| compound | space group | system | method | remark | result | measured |
|---|---|---|---|---|---|---|
| ordered Cd<sub>0.5</sub>Hg<sub>0.5</sub>Se | P3m1 | (11-20) face, 6.5 Å thick | revPBE | doubtful: it includes the strain energy of another functional's geometry | surface energy 0.14 J/m² | - |
| CuAu-type NaBi | - | (101) face, 14.1 Å thick | r²SCAN+rVV10 | - | work function 3.49 eV | - |
| PdSn | Pnma | (100) face, 12.2 Å thick | rev-vdW-DF2 | doubtful | density of states within about 0.2 eV of the Fermi level 0.374 states/eV per atom | - |
| HfTiS<sub>2</sub>Se<sub>2</sub> | P2/m | - | rVV10 | without LO-TO splitting | highest zone-center phonon 310 cm⁻¹ | - |
| rock-salt CaSe | - | (001) face, 14.9 Å thick | HSE06@PBE | - | calculated band gap 3.33 eV | bulk CaSe (NaCl type, Fm-3m): band gap = 3.85 eV (single crystal, 2 K, indirect, X conduction band to Γ valence band) |
| TiGeO4 | Cmmm | - | rigid-ion Morse (force field) | - | volume 9.9 Å³ per atom | - |
| Fe<sub>3</sub>Ga | - | film, in (111) orientation,, thickness ~8 Å, Pt replacing the outermost Fe atoms | DFT-PBE | - | work function 4.83 eV | - |
| HgIn | - | film, in (11-20) orientation,, thickness ~7 Å, Ag replacing the outermost Hg atoms | DFT-PBE | doubtful | density of states within about 0.2 eV of the Fermi level 0.494 states/eV per atom | - |
| wurtzite AlSb | P63mc | (11-20) surface, 8.8 Å film | HSE06@PBE | - | calculated band gap 1.80 eV | bulk AlSb (phase not stated): band gap = 1.6 eV (indirect, conduction minimum at X) |
| BiSbSeS<sub>2</sub> | R3m | - | PBE+D3(BJ) | - | hole mass (harmonic mean over directions) 0.348 m_e; shear modulus (Hill average) 25.22 GPa; Young's modulus (Hill average) 62.30 GPa; elastic constant C11 96.79 GPa; elastic constant C12 26.01 GPa; elastic constant C13 22.85 GPa | - |
| pyrite-type OsSe<sub>2</sub> | - | (001) face, 5.9 Å thick | PET-OMAD-S (machine-learned potential) | - | surface energy 1.21 J/m² | - |
| Al<sub>4</sub>P<sub>2</sub>AsSb | Cm | (010) face, 10.1 Å thick | DFT-PBE | - | calculated smallest direct gap 0.926 eV | - |
| monoclinic InGaO3 | C2/m | (100) surface, 12.7 Å film | DFT-PBE | - | electron affinity 4.79 eV | - |
| WMo<sub>3</sub>S<sub>3</sub>Te<sub>5</sub> | P1 | chlorine substituting for sulfur (site 3 of 3), 1/6 substitution | r²SCAN+rVV10 | - | substitution energy 1.02 eV | - |
| CsMnI<sub>3</sub> | P6<sub>3</sub>/mmc | neutral manganese vacancy, relative to the pure elements, supercell of 30 atoms | DFT-PBEsol | doubtful: it includes the strain energy of another functional's geometry | formation energy 1.66 eV | - |
| BiInSe<sub>3</sub> | R3m | nanosheet, 1 layer thick | revPBE+D3(BJ) | doubtful | electron affinity 4.38 eV | - |